Compound & Theory & Remark & Result \\
\hline
Cl on S's site in free-standing monolayer MoS2 (2H) under 2% biaxial tension & rev-vdW-DF2 & a carrier spreads over the cell; not checked against measurements & zero-charge formation energy from gaseous Cl$_2$ and α-S 1.00 eV \\
Ga_W defect in a free-standing 2H-WS$_2$ monolayer & rev-vdW-DF2 & not checked against measurements & formation energy when neutral (from solid Ga and bcc W) 4.75 eV \\
Ga_Se defect in a free-standing 2H-WSe$_2$ monolayer & hybrid DFT (HSE06) & not checked against measurements & ΔH$_f$ for q = 0 with solid Ga and solid Se as reservoirs 3.54 eV \\